Calculated properties

Q: What does rev-vdW-DF2 give for Ta(CH<sub>3</sub>O)<sub>4</sub>(NH)* → Ta(CH<sub>3</sub>O)<sub>3</sub>(NH)* + CH<sub>3</sub>O* on the N-terminated ε-TaN(10-11) surface (remark: the barrier may be too low, as DFT didn't follow the whole path)?
A: The Ta-O distance in the transition state (breaking bond) is 2.65 Å, the magnitude of the transition state's imaginary frequency (rigid slab) is 50 cm-1, the net Bader charge on the adsorbate in the transition state is -0.92 e and the zero-point correction to the forward barrier is -0.04 eV.

Q: What does rev-vdW-DF2 give for the reaction Ru(dmbd)(CO)3* → Ru(dmbd)(CO)2* + CO* on Ru(0001) precovered with 7.5 CO per nm² (1.59 nm² cell, dmbd: 2,3-dimethylbutadiene)?
A: The Ru-C distance in the transition state (breaking bond) is 2.63 Å, the magnitude of the transition state's imaginary frequency (rigid slab) is 112 cm-1, the net Bader charge on the adsorbate in the transition state is -0.72 e and the zero-point correction to the forward barrier is -0.01 eV.